First-principles data

1. Y2Sb in I4/mmm, (100) surface, 8.7 Å film: hybrid DFT (HSE06) average DOS within approximately ±0.2 eV of the Fermi level 0.960 states/eV per atom
2. hexagonal Ba-Pd-Ga compound BaPd2Ga in P63/mmc, No. 194: DFT-PBEsol average DOS within approximately ±0.2 eV of the Fermi level 0.485 states/eV per atom
3. SrPtZn in P-62m, (10-10) surface, 18.8 Å film: DFT-PBEsol average DOS within approximately ±0.2 eV of the Fermi level 0.287 states/eV per atom
4. tetragonal Nb-Ru-Cu compound Nb3Ru4Cu in I4/mmm, No. 139, (100)-oriented surface, film thickness 4.4 Å: DFT (r2SCAN) (remark: doubtful) average DOS within approximately ±0.2 eV of the Fermi level 0.679 states/eV per atom
5. MoB (molybdenum monoboride), (100) film, approximately 8 Å thick: optB86b-vdW average DOS within approximately ±0.2 eV of the Fermi level 0.642 states/eV per atom
6. rhombohedral Ni-Zn-Ga compound Ni6ZnGa8 in R-3, No. 148, (10-11)-oriented surface, film thickness 11.1 Å: hybrid DFT (HSE06) average DOS within approximately ±0.2 eV of the Fermi level 0.291 states/eV per atom
7. orthorhombic Ti2VSi2Ge in Cmmm, No. 65, (100)-oriented surface, film thickness 10.6 Å: r2SCAN+rVV10 average DOS within approximately ±0.2 eV of the Fermi level 0.590 states/eV per atom
8. rhombohedral Pd-Cu-Sn compound PdCu2Sn4 in R-3m, No. 166, (10-11)-oriented surface, film thickness 7.3 Å: DFT-PBEsol average DOS within approximately ±0.2 eV of the Fermi level 0.412 states/eV per atom
9. tetragonal Ru-Ni-Al compound Ru2NiAl2 in I4mm, No. 107, (110)-oriented surface, film thickness 8.3 Å: optB86b-vdW average DOS within approximately ±0.2 eV of the Fermi level 0.992 states/eV per atom
10. Sr-Cu compound SrCu, (11-20) film, about 8 Å thick, with gold in place of the outermost copper: optB88-vdW average DOS within approximately ±0.2 eV of the Fermi level 0.514 states/eV per atom
11. EuHg3 in P63/mmc: r2SCAN+SOC (remark: not the ground state) average DOS within approximately ±0.2 eV of the Fermi level 0.954 states/eV per atom, max. atomic spin moment ms 6.504 μ_B, magnitude of the largest atomic orbital magnetic moment 0.272 μ_B
12. CaPdAgZn in R3m, (11-20) surface, 8.8 Å film: DFT (r2SCAN) average DOS within approximately ±0.2 eV of the Fermi level 0.422 states/eV per atom
13. tetragonal Ta-Nb compound Ta5Nb2 in I4/mmm, No. 139: v2-sregTM average DOS within approximately ±0.2 eV of the Fermi level 1.376 states/eV per atom
14. MgGa in P-6m2, (11-20) surface, 7.9 Å film: DFT (r2SCAN) average DOS within approximately ±0.2 eV of the Fermi level 0.372 states/eV per atom
15. Ta4Rh5In in P4/mmm, (110) surface, 6.1 Å film: DFT-PBEsol average DOS within approximately ±0.2 eV of the Fermi level 0.821 states/eV per atom
16. rhombohedral gold bismuth antimonide (AuBi2Sb) in R-3m, No. 166: optB86b-vdW average DOS within approximately ±0.2 eV of the Fermi level 0.478 states/eV per atom, mean Fermi velocity ⟨vF⟩ 11.71 10⁵ m/s
17. triclinic Nb-Ru-Ir compound Nb4Ru5Ir in P-1, No. 2: r2SCAN-L average DOS within approximately ±0.2 eV of the Fermi level 0.649 states/eV per atom
18. TaAl in I41/amd: hybrid DFT (HSE06) average DOS within approximately ±0.2 eV of the Fermi level 0.437 states/eV per atom, mean Fermi velocity ⟨vF⟩ 6.222 10⁵ m/s
19. hexagonal Mg-Y-Sc compound Mg3YSc3 in P63/m, No. 176, (0001)-oriented surface, film thickness 5.2 Å: HSE03 average DOS within approximately ±0.2 eV of the Fermi level 1.632 states/eV per atom
20. trigonal In-Sn compound In2Sn7 in P-31m, No. 162, (10-10)-oriented surface, film thickness 4.9 Å: DFT (r2SCAN) (remark: doubtful: the cells may differ in a second way, such as a distortion that only some of them made, so their differences needn't come from the stated change) average DOS within approximately ±0.2 eV of the Fermi level 0.568 states/eV per atom
21. tetragonal barium iridium boride (BaIr2B2) in I4/mmm, No. 139, (101)-oriented surface, film thickness 11.1 Å: DFT-PBEsol average DOS within approximately ±0.2 eV of the Fermi level 0.469 states/eV per atom
22. Li2MgIn in Fm-3m, (110) surface, 9.4 Å film: DFT (r2SCAN) average DOS within approximately ±0.2 eV of the Fermi level 0.425 states/eV per atom
23. tetragonal Mg-Ni-Zn compound Mg5NiZn4 in P4/mmm, No. 123, (110)-oriented surface, film thickness 4.5 Å: DFT (r2SCAN) (remark: doubtful) average DOS within approximately ±0.2 eV of the Fermi level 0.421 states/eV per atom
24. tetragonal Ta-Mo compound Ta7Mo in I4/mmm, No. 139, (100)-oriented surface, film thickness 11.5 Å: DFT (r2SCAN) average DOS within approximately ±0.2 eV of the Fermi level 1.180 states/eV per atom